First-principles data

Ru incorporated on the Si sublattice in 4H-silicon carbide (4H polytype, charge +1, spin 1/2, on the hexagonal site of Si, about C1 symmetry, nucleus: Si with 4 C at 1.88 to 1.91 Å, 3.11 Å from the atom with the most spin) was studied in r2SCAN on HSE06 geometries (remark: sensitive to the k-mesh), where its atomic spin population (Voronoi partitioning) equals 0.019 electrons. Hg on Hf's site in monoclinic HfO2 [P21/c] (charge -3, spin 1/2, about C1 symmetry, nucleus: Hg with 6 O at 2.28 to 2.59 Å, part of the defect and with the most spin) was studied in r2SCAN on HSE06 geometries (remark: this charge is never the stable one), where its atomic spin population (Voronoi partitioning) equals 0.434 electrons. Within DD-PBE0 on HSE06 geometries, a complex of Ag at a substitutional site and a H interstitial in diamond cubic silicon (charge 0, spin 1, about C3v symmetry, nucleus: Si with 4 Si at 2.34 to 2.36 Å, 3.71 Å from the atom with the most spin, mean of 9 alike) (remark: not fully relaxed) is found to have an atomic spin population (Voronoi partitioning) of 0.030 electrons. A complex of Al incorporated on the Hf sublattice and Sc incorporated on the Hf sublattice in ordered Hf₀.₅Zr₀.₅O₂ [Pc] (polar orthorhombic phase, Hf and Zr in alternate (001) planes, charge -1, spin 1/2, about C1 symmetry, nucleus: Sc with 7 O at 2.04 to 2.58 Å, part of the defect, 2.58 Å from the atom with the most spin) was studied in HSE06 (remark: this charge is never the stable one), where its atomic spin population (Voronoi partitioning) equals -0.002 electrons, its spin-up minus spin-down s occupation in the atom's PAW sphere equals -0.001 electrons and its d-projected spin magnetization within the atom's PAW sphere equals -0.003 electrons.